Simulation summary

When Li₂MgTeSe₄ (Imma, orthorhombic) is calculated with r²SCAN+SOC, the hole-band spin splitting is 0.00 meV, the linear-in-k valence-band spin-splitting parameter is 0.00 eV Å, the SOC-induced conduction-band spin splitting is 0.00 meV and the CB spin-splitting coefficient α is 0.00 eV Å.
We ran r²SCAN+SOC on SrLaGaS4 (P21/m) and found that its hole-band spin splitting is 0.00 meV, its linear-in-k valence-band spin-splitting parameter is 0.00 eV Å, its SOC-induced conduction-band spin splitting is 0.00 meV and its CB spin-splitting coefficient α is 0.00 eV Å.
When C₈H₈N₂O₂ (P1̄, triclinic) is calculated with r²SCAN+SOC, the hole-band spin splitting is 0.00 meV, the linear-in-k valence-band spin-splitting parameter is 0.00 eV Å, the SOC-induced conduction-band spin splitting is 0.00 meV and the CB spin-splitting coefficient α is 0.00 eV Å.
We ran r²SCAN+SOC on CsSrLaBr6 (P-31c) and found that its hole-band spin splitting is 0.00 meV, its linear-in-k valence-band spin-splitting parameter is 0.00 eV Å, its SOC-induced conduction-band spin splitting is 0.00 meV and its CB spin-splitting coefficient α is 0.00 eV Å.
When CsH₃F₄ (R3̄c, rhombohedral) is calculated with r²SCAN+SOC, the hole-band spin splitting is 0.00 meV, the linear-in-k valence-band spin-splitting parameter is 0.00 eV Å, the SOC-induced conduction-band spin splitting is 0.00 meV and the CB spin-splitting coefficient α is 0.00 eV Å.
We ran r²SCAN+SOC on InNbB₂O₆ (Pmn2₁, orthorhombic) and found that its hole-band spin splitting is 0.00 meV and its SOC-induced conduction-band spin splitting is 0.00 meV.
When SrPtV₂O₈ (P3̄m1, trigonal) is calculated with r²SCAN+SOC, the hole-band spin splitting is 0.00 meV, the linear-in-k valence-band spin-splitting parameter is 0.00 eV Å, the SOC-induced conduction-band spin splitting is 0.00 meV and the CB spin-splitting coefficient α is 0.00 eV Å.
When Na2TaPN4 (I-4) is calculated with r²SCAN+SOC, the hole-band spin splitting is 120 meV, the SOC-induced conduction-band spin splitting is 0.00 meV and the CB spin-splitting coefficient α is 0.10 eV Å.
We ran r²SCAN+SOC on CsK₂PaF₈ (I4̄m2, tetragonal) and found that its hole-band spin splitting is 6 meV and its SOC-induced conduction-band spin splitting is 0.00 meV.
We ran r²SCAN+SOC on CaMg₆ZnO₈ (P4/mmm, tetragonal) and found that its hole-band spin splitting is 0.00 meV, its linear-in-k valence-band spin-splitting parameter is 0.00 eV Å, its SOC-induced conduction-band spin splitting is 0.00 meV and its CB spin-splitting coefficient α is 0.00 eV Å.
We ran r²SCAN+SOC on Ba₂Sc₂O₅ (Pnma, orthorhombic) and found that its hole-band spin splitting is 0.00 meV, its linear-in-k valence-band spin-splitting parameter is 0.00 eV Å, its SOC-induced conduction-band spin splitting is 0.00 meV and its CB spin-splitting coefficient α is 0.00 eV Å.
When NaTlSiO₄ (Pnma, orthorhombic) is calculated with r²SCAN+SOC, the hole-band spin splitting is 0.00 meV, the linear-in-k valence-band spin-splitting parameter is 0.00 eV Å, the SOC-induced conduction-band spin splitting is 0.00 meV and the CB spin-splitting coefficient α is 0.00 eV Å.
We ran r²SCAN+SOC on AgCNH₂S₂ (I4̄2d, tetragonal) and found that its hole-band spin splitting is 18 meV and its SOC-induced conduction-band spin splitting is 0.00 meV.
We ran r²SCAN+SOC on BeO (P42/mnm) and found that its hole-band spin splitting is 0.00 meV, its linear-in-k valence-band spin-splitting parameter is 0.00 eV Å, its SOC-induced conduction-band spin splitting is 0.00 meV and its CB spin-splitting coefficient α is 0.00 eV Å.
We ran r²SCAN+SOC on BaWTeO₅F₂ (P2₁/c, monoclinic) and found that its hole-band spin splitting is 0.00 meV, its linear-in-k valence-band spin-splitting parameter is 0.00 eV Å, its SOC-induced conduction-band spin splitting is 0.00 meV and its CB spin-splitting coefficient α is 0.00 eV Å.
When ordered Mg₀.₅Hg₀.₅Te (P3m1, trigonal) is calculated with r²SCAN+SOC, the hole-band spin splitting is 0.00 meV, the linear-in-k valence-band spin-splitting parameter is 0.07 eV Å, the SOC-induced conduction-band spin splitting is 47 meV and the CB spin-splitting coefficient α is 0.43 eV Å.
We ran r²SCAN+SOC on Nb3Cl7 (Cmce) and found that its hole-band spin splitting is 0.00 meV, its linear-in-k valence-band spin-splitting parameter is 0.00 eV Å, its SOC-induced conduction-band spin splitting is 0.00 meV and its CB spin-splitting coefficient α is 0.00 eV Å.
When NaYO2 (C2/c) is calculated with r²SCAN+SOC, the hole-band spin splitting is 0.00 meV, the linear-in-k valence-band spin-splitting parameter is 0.00 eV Å, the SOC-induced conduction-band spin splitting is 0.00 meV and the CB spin-splitting coefficient α is 0.00 eV Å.
We ran r²SCAN+SOC on NaGe (P2₁/c, monoclinic) and found that its hole-band spin splitting is 0.00 meV, its linear-in-k valence-band spin-splitting parameter is 0.00 eV Å, its SOC-induced conduction-band spin splitting is 0.00 meV and its CB spin-splitting coefficient α is 0.00 eV Å.
We ran r²SCAN+SOC on C₄H₃Br₃N₂ (P1̄, triclinic) and found that its hole-band spin splitting is 0.00 meV, its linear-in-k valence-band spin-splitting parameter is 0.00 eV Å, its SOC-induced conduction-band spin splitting is 0.00 meV and its CB spin-splitting coefficient α is 0.00 eV Å.
We ran r²SCAN+SOC on NaBNH5 (Pbca) and found that its hole-band spin splitting is 0.00 meV, its linear-in-k valence-band spin-splitting parameter is 0.00 eV Å, its SOC-induced conduction-band spin splitting is 0.00 meV and its CB spin-splitting coefficient α is 0.00 eV Å.
When AuAsTe2 (P2) is calculated with r²SCAN+SOC, the hole-band spin splitting is 0.00 meV, the linear-in-k valence-band spin-splitting parameter is 0.15 eV Å and the SOC-induced conduction-band spin splitting is 39 meV.
When Na₃ThF₇ (Cm, monoclinic) is calculated with r²SCAN+SOC, the hole-band spin splitting is 110 meV, the linear-in-k valence-band spin-splitting parameter is 0.45 eV Å and the SOC-induced conduction-band spin splitting is 0.00 meV.
We ran r²SCAN+SOC on KSnAs (P6₃mc, hexagonal) and found that its hole-band spin splitting is 50 meV, its SOC-induced conduction-band spin splitting is 7 meV and its CB spin-splitting coefficient α is 0.56 eV Å.